At the rev-vdW-DF2//r²SCAN+rVV10 level, the reaction SiH3CH3(g) → SiH2CH3* + H* (dissociative adsorption) at neighbouring atoms of two dimers in one row (bare Si and bare Si) on bare Si(001)-2×1 surface (2.36 nm² simulation cell) (remark: r2SCAN+rVV10 missed its lab check on barriers; a state with two lone dangling bonds may have a lower, spin-polarized form) shows an activation barrier (from the adsorbed state) of 0.47 eV, a transition-state energy (relative to the separated reactants) of -0.08 eV, a reverse barrier of 1.71 eV and an overall barrier (largest rise from any state to a later one) of 0.47 eV.
According to rev-vdW-DF2//r²SCAN+rVV10, the etch step (*O)3SiF + HCl(g) → (*O)2SiClF + *OH (HCl breaking the Si-O back bond) on a-SiO2 with a free-OH surface coverage of 1.4 groups/nm² (site: Si, initial bonds: F 1.58 Å, O 1.63 Å, O 1.63 Å, O 1.65 Å, bond broken: 1.65 Å, cell area: 1.45 nm²) (remark: r2SCAN+rVV10 missed its lab check on barriers; one patch of a glass that a learned potential made; one site of one small amorphous model; other bonds change too; the surface is metastable, as it has a lower form) has an activation barrier (from the adsorbed state) of 1.33 eV, a transition-state energy (relative to the separated reactants) of 0.88 eV, a reverse barrier of 1.99 eV and an overall barrier (largest rise from any state to a later one) of 1.33 eV.